crystal; symmetry; case; theory; result
chalcopyrite CdSiAs2; -; -; r²SCAN; κL along the highest-κ direction at 300 K (r2SCAN, BTE) 7.86 W m-1 K-1
CdBi4Se7; No. 11; temperature: 300; r²SCAN+rVV10; "κL along the highest-κ direction at 300 K (r2SCAN, BTE) 0.86 W m-1 K-1; isotopically pure average lattice thermal conductivity at 300 K (r2SCAN, BTE) 0.57 W m-1 K-1; four-phonon contribution to the total scattering rate of heat-carrying phonons at 300 K (BTE, r2SCAN) 15.4 %; phonon MFP at 50% of cumulative κL at 300 K from the Boltzmann transport equation with r2SCAN 3.8 nm; lattice thermal conductivity κa at 300 K from r2SCAN BTE calculations 0.34 W m-1 K-1; κL along b at 300 K (r2SCAN, phonon BTE) 0.86 W m-1 K-1"
ordered In1.75Ga0.25O3; No. 15; -; r²SCAN; "κL along the highest-κ direction at 300 K (r2SCAN, BTE) 9.65 W m-1 K-1; lattice thermal conductivity enhancement on isotopic purification at 300 K (r2SCAN) 0.09 %"
AlMg2AgSe4; No. 121; -; r²SCAN; "κL along the highest-κ direction at 300 K (r2SCAN, BTE) 2.74 W m-1 K-1; isotopically pure average lattice thermal conductivity at 300 K (r2SCAN, BTE) 2.75 W m-1 K-1; four-phonon contribution to the total scattering rate of heat-carrying phonons at 300 K (BTE, r2SCAN) 24.5 %; phonon MFP at 50% of cumulative κL at 300 K from the Boltzmann transport equation with r2SCAN 81.0 nm; lattice thermal conductivity κa at 300 K from r2SCAN BTE calculations 2.74 W m-1 K-1; κL along b at 300 K (r2SCAN, phonon BTE) 2.74 W m-1 K-1"